Calculated properties

Task: estimate the r2SCAN+U+rVV10 shifted to the HSE06 gap result for FeICl5 in C2/c.
Answer: calculated optical absorption onset relative to E<sub>g</sub> 0.67 eV, photon energy at which the direct absorption coefficient reaches 10 μm⁻¹ 2.02 eV and ideal solar cell efficiency η (thickness L = 0.5 μm, direct absorption) 14.3 %

Task: estimate the r²SCAN result for Ni1 Pt1 in P2/m, #10.
Answer: ρλ along the worst axis 35.8 ×10⁻¹⁶ Ω m²

Task: estimate the r2SCAN+rVV10 shifted to the HSE06 gap result for P1 Sn1 Te3 in Pc, #7.
Answer: calculated optical absorption onset relative to E<sub>g</sub> 0.12 eV, photon energy at which the direct absorption coefficient reaches 10 μm⁻¹ 1.61 eV, direct contribution to the absorption coefficient at 589 nm 29 per μm and ideal solar cell efficiency η (thickness L = 0.5 μm, direct absorption) 28.5 %

Q: What does r2SCAN+rVV10 shifted to the HSE06 gap give for CuC10N2H8I2Cl2 in P-1?
A: The photon energy at which the direct absorption coefficient reaches 1 μm⁻¹ is 3.08 eV, the calculated optical absorption onset relative to E<sub>g</sub> is 0.00 eV, the photon energy at which the direct absorption coefficient reaches 10 μm⁻¹ is 4.85 eV, the direct contribution to the absorption coefficient at 589 nm is 0.00 per μm and the ideal solar cell efficiency η (thickness L = 0.5 μm, direct absorption) is 1.5 %.

Q: What does r²SCAN give for As1 Pd1 Se1 in P2<sub>1</sub>/c, #14?
A: The ω<sub>p</sub> is 3.35 eV, the v<sub>F</sub>,rms is 4.56 ×10⁵ m/s, the electrical resistivity times electron MFP is 21.2 ×10⁻¹⁶ Ω m², the minimum unscreened plasma frequency is 2.89 eV, the max. plasma freq. is 3.84 eV and the resistivity–mean free path product along the best axis is 17.3 ×10⁻¹⁶ Ω m².

Q: What does r²SCAN give for K3AgPu2O9 in P-3m1?
A: The average electron effective mass is 4.50 m_0.

Q: What does r²SCAN give for Cu1 In1 Mg1 Pd1 in F-43m, #216?
A: The average QTAIM atomic volume of Mg is 5.7 Å³, the average QTAIM atomic volume of Pd is 22.9 Å³, the average QTAIM atomic volume of Cu is 17.2 Å³ and the average QTAIM atomic volume of In is 18.9 Å³.

Task: estimate the r²SCAN result for Ag9Ge2O8(NO3) in P1.
Answer: single-crystal elastic constant C24 10.9 GPa, single-crystal elastic constant C25 -1.0 GPa, single-crystal elastic constant C26 -9.7 GPa, single-crystal elastic constant C34 16.3 GPa, single-crystal elastic constant C35 0.0 GPa and single-crystal elastic constant C36 -14.7 GPa